| Crystal | Symmetry | Theory | Harmonic mean of the directional hole effective masses [m_e] | Modulus of rigidity (Hill average) [GPa] | E_VRH [GPa] | C11 [GPa] | C12 [GPa] |
|---|---|---|---|---|---|---|---|
| SiGe | I-4 | GGA-PBEsol | 0.147 | 55.85 | 136.5 | 146.9 | 44.52 |